Computed values

- formation of HCO* and OH* from HCOOH* on ruthenium (0001) precovered with CO at an areal density of 5.9 × 10¹⁴ cm⁻², 1.02 nm² cell: optB88-vdW//rev-vdW-DF2 (remark: the same calculation in rev-vdW-DF2 missed its lab check on clean surfaces' barriers) activation energy from the adsorbed reactant 0.43 eV, transition-state destabilisation relative to the clean surface, both energies referenced to the gas (positive = less stable) 0.10 eV
- reaction RuCp2* → Ru(cyclo[CCHCHCHCH])(Cp)* + H* on Al-terminated RuAl(100) precovered with 2.5 (Cp) per nm², 1.61 nm² cell: RPBE//rev-vdW-DF2 (remark: the saddle has no imaginary mode on a rigid slab; the barrier may be too low, as DFT didn't follow the whole path; DFT didn't follow the whole path; the reactant is unbound in this method, so this means little) activation energy from the adsorbed reactant 2.52 eV
- surface reaction CH$_3$CH$_2$I_ads → C$_2$H$_5$_ads + I_ads on Rh(111) with 3.0 × 10¹⁴ cm⁻² of preadsorbed CH$_2$CHCH$_2$, 1.01 nm² cell: optB88-vdW//rev-vdW-DF2 (remark: the same calculation in rev-vdW-DF2 missed its lab check on clean surfaces' barriers) activation energy from the adsorbed reactant 0.48 eV, activation energy of the reverse reaction from the separately adsorbed products 1.84 eV, transition-state destabilisation relative to the clean surface, both energies referenced to the gas (positive = less stable) 0.41 eV
- the reaction HCOOH* → HCOO* + H* on Ir(211) precovered with 1.6 (Cp) per nm², 1.82 nm² cell: RPBE//rev-vdW-DF2 activation energy from the adsorbed reactant 0.09 eV, activation energy of the reverse reaction from the separately adsorbed products 1.29 eV
- formation of Mo(C$_6$H$_6$)(CO)$_2$* and CO* from Mo(C$_6$H$_6$)(CO)$_3$* on molybdenum (110) precovered with NH at an areal density of 9.1 × 10¹⁴ cm⁻², 1.75 nm² cell: r2SCAN+rVV10//rev-vdW-DF2 (remark: the same calculation in rev-vdW-DF2 missed its lab check on clean surfaces' barriers; the layer rearranges into a lower form than its reference; the barrier may be too high, as the path starts above the reactants' lowest state; counts from the reactant's rearranged layer; the top may be too high, as its layer is in a higher form than the reactant's) activation energy from the adsorbed reactant 1.31 eV
- the reaction CH2C(C)CH* → CH2CC* + CH* on Al/Cu-terminated θ-CuAl2(101): r2SCAN+rVV10//rev-vdW-DF2 (remark: the same calculation in rev-vdW-DF2 missed its lab check) activation energy from the adsorbed reactant 1.44 eV
- dissociation of surface-bound SiClN(C(CH$_3$)(NCH$_3$))(CH$_3$) into surface-bound SiN(C(CH$_3$)(NCH$_3$))(CH$_3$) and Cl on Ni/Si-terminated NiSi(010) (axes b < a < c): rev-vdW-DF2 (remark: this method missed its lab check) activation energy from the adsorbed reactant 0.40 eV
- the reaction Al(Me-amd)I* → AlI* + Me-amd* on Al-terminated NiAl(100), Me-amd: N,N'-dimethylacetamidinate: optB88-vdW//rev-vdW-DF2 (remark: the same calculation in rev-vdW-DF2 missed its lab check) activation energy from the adsorbed reactant 0.68 eV
- decomposition of SiH$_3$Cl* to SiH$_3$* + Cl* over silicon-terminated tetragonal MoSi$_2$(112) with preadsorbed fluorine (16.9 atoms/nm²), 1.24 nm² cell: r2SCAN+rVV10//rev-vdW-DF2 (remark: the same calculation in rev-vdW-DF2 missed its lab check on clean surfaces' barriers; the surface itself rearranges; the layer has a lower arrangement that the search missed; may include a further rebuilding of the surface) activation energy from the adsorbed reactant 2.80 eV
- elementary step AlCl2I* → AlClI* + Cl* on the Al/Cu-terminated η2-CuAl(001) surface, with cell axes ordered b < c < a: rev-vdW-DF2 (remark: this method missed its lab check; the saddle is mainly another motion than the bond's breaking) activation energy from the adsorbed reactant 0.45 eV, transition-state energy referenced to the vapour-phase reactant -1.85 eV